Simulation summary

Within DFT (PBEsol), LiZrNiIn (P4/nmm) is found to have an elastic stiffness constant C33 of 165.5 GPa, an elastic stiffness constant C44 of 34.88 GPa, a Hill-averaged Poisson ratio of 0.289, an isotropic aggregate V_P of 4.473 km/s, an isotropic aggregate V_S of 2.436 km/s and a θ_D^el of 317.8 K.
Within PBEsol+DMFT, Mo2 N1 (I4_1/amd) (under uniaxial strain of +1.6% in the [110] direction) is found to have a computed E_g of 0.00 eV. When unstrained Mo2 N1 (phase not stated) is measured, the band gap is 0 eV (a metal, no gap).
ordered SrZnGe0.5Sn0.5 (P-6m2) was studied in r2SCAN meta-GGA, where its formation energy per atom equals -0.61 eV atom⁻¹.
Al7 Cu4 Ni1 Rh2 (C2/m) was studied in HSE06 hybrid DFT, where its formation energy per atom equals -0.63 eV atom⁻¹.
Fe2 Hf1 Pd9 (P4/mmm) (+2% biaxial (110) strain at constant perpendicular cell length) was studied in mTASK, where its electronic density of states near the Fermi level (within about 0.4 eV) equals 0.480 states/eV per atom, its spin polarisation of the electronic states near the Fermi level equals -21.35 % and its maximum atom-resolved spin moment equals 3.818 μ_B.
CmO2 (Fm-3m) was studied in rMS-RPBEl (remark: doubtful), where its electronic density of states near the Fermi level (within about 0.2 eV) equals 0.677 states/eV per atom, its Fermi-surface average of v_F equals 1.938 10⁵ m/s and its spin polarisation of the electronic states near the Fermi level equals 100 %.
Ba1 Mg1 Zn2 (R3m) was studied in HSE06 hybrid DFT, where its formation energy per atom equals -0.13 eV atom⁻¹.
Cd1 Ga1 Ir2 (Fm-3m) was studied in DFT (PBEsol), where its electronic density of states near the Fermi level (within about 0.2 eV) equals 0.284 states/eV per atom, its Fermi-surface average of v_F equals 8.351 10⁵ m/s, its Hill-averaged shear modulus G_H equals 66.73 GPa, its Young's modulus (Voigt–Reuss–Hill average) equals 182.1 GPa, its elastic stiffness constant C11 equals 297.5 GPa and its elastic stiffness constant C12 equals 187.3 GPa.
Within DFT (PBEsol), F6 Na8 S1 (R-3) is found to have a computed smallest direct gap of 2.910 eV.
Within r2SCAN meta-GGA, Mo1 Ni2 Si4 Zr1 (P4mm) is found to have a computed E_g of 0.00 eV.
Within r2SCAN meta-GGA, Co1 Mn1 Ni1 V1 (Pmmm) (remark: doubtful: it relaxed to a cell whose proportions differ from the given one's by over 8%; without LO-TO splitting) is found to have a highest Γ-point phonon frequency of 304 cm^-1.
O1 Pb1 Zr3 (Cmcm) was studied in r2SCAN meta-GGA, where its formation energy per atom equals -1.28 eV atom⁻¹.